* Rb₂MgHF₃ in Immm, (100)-oriented surface, 8.1 Å thick: DFT-HSE06 calculated energy band gap 4.5 eV
* GeSi3C in R3m: GFN1-xTB (tight binding) density of states N(E) averaged over approximately E_F ± 0.4 eV 0.116 states/eV per atom
* CaO, Ge-on-O substitution (Ge_O), doped with 12.5% germanium: TM cell spin magnetic moment 2 Bohr magnetons, maximum local spin moment 0.712 Bohr magnetons
* WMo₂S₅Te in Cm, free-standing 2D crystal, 1 ML: DFT-PBEsol (remark: doubtful: it includes the strain energy of another functional's geometry) E_form -0.8 eV/atom
* V6Ga2CN in C2/m: SevenNet-l3i5 (machine-learned potential) E_form -0.6 eV/atom
* K2YScTe4 in P2/m, P substituting for Te (next to 3 K, 1 Sc and 2 Y), 1 in 16: PET-MAD-S 1.6 (machine-learned potential) substitution energy 1.4 eV
* CdHg₆Te₇ in Cm, As-on-Te substitution (As_Te) (site 6 of 7), 1/21 substitution: optB88-vdW (remark: doubtful: it includes the strain energy of another functional's geometry) substitution energy 0.9 eV
* NdScGe in I4/mmm: DFT-HSE06 density of states N(E) averaged over approximately E_F ± 0.2 eV 0.278 states/eV per atom, degree of spin polarisation around E_F 64.03 %, maximum local spin moment 3.307 Bohr magnetons
* Ag2ZnSiO4 in Pc, Ru substituting for Ag (site 2 of 2), 25% Ru: DFT (LDA) (remark: doubtful: the moment doesn't fit the electron count, so bands are partly filled on this k-mesh) cell spin magnetic moment 2.868 Bohr magnetons, maximum local spin moment 2.200 Bohr magnetons
* Sr₂Ni₅PdSn in Cm: DFT-r2SCAN calculated energy band gap 0.0 eV
* RbLiAg₂Br₄ in I222, neutral Ag monovacancy (V_Ag), pure-element reservoirs, 32-atom supercell: DFT (LDA) (remark: doubtful: it includes the strain energy of another functional's geometry) formation energy E_f 0.6 eV
* Ir₂Co in I4/mmm, (001)-oriented surface, 10.9 Å thick: DFT-HSE06 calculated energy band gap 0.0 eV